{"compound": "La4O5", "space_group": "R-3m", "method": "DFT (r2SCAN)", "formation energy [eV/atom]": -3.39}
{"compound": "Y2W2O7", "space_group": "Imma", "method": "r2SCAN+U", "calculated energy gap [eV]": 1.09}
{"compound": "YAl(BO3)2", "space_group": "P63/m", "method": "DFT (r2SCAN)", "B0 [GPa]": 181}
{"compound": "FeInO3", "space_group": "C2/m", "method": "DFT (r2SCAN)", "G [GPa]": 52, "modulus of elasticity in tension [GPa]": 140}
{"compound": "TaNb3Mn8AlSn3", "space_group": "Pm-3m", "system": "double counting: fixed, bands: r2scan, kelvin: 600", "method": "r2SCAN+DMFT at 600 K with a fixed double counting", "proportion of states on the magnetic ions at the poorer edge of the DMFT band gap, defined as 0 if the gap is absent or set by a broad band [%]": 0.00}
{"compound": "Cu4Bi2O", "space_group": "P1", "method": "r2SCAN+rVV10", "energy relative to the most stable decomposition products [meV/atom]": 53}
{"compound": "ScFe2Ge", "space_group": "P63/mmc", "method": "DFT (PBEsol)", "largest atom-resolved magnetic moment [μ_B]": 1.67, "saturation magnetization [T]": 0.60, "absolute spin polarisation at the Fermi level [%]": 31, "energy gain of the FM state over the most stable alternative spin configuration [meV per magnetic atom]": 27}
{"compound": "K4ZnTe3", "space_group": "P21/m", "system": "ISPIN = 1", "method": "DFT (r2SCAN)", "cell volume per atom [Å³/atom]": 40.8}